Simulation summary

CH3|Si2|Cl at +1.5% strain with 15×10¹² electrons per cm² / VASP (PBE, rigid bands) / gate voltage 2.98 V / capacitive equivalent oxide thickness (CET) 1.65 nm
H|Si3Ge1|F at +1% strain with 18×10¹² holes per cm² / our DFT code (LDA, charged gate) / gate voltage -1.55 V / capacitive equivalent oxide thickness (CET) 1.91 nm
F|Si3|H with 10×10¹² holes per cm² / Quantum ESPRESSO (PBE, charged gate) / gate voltage -2.92 V / capacitive equivalent oxide thickness (CET) 1.80 nm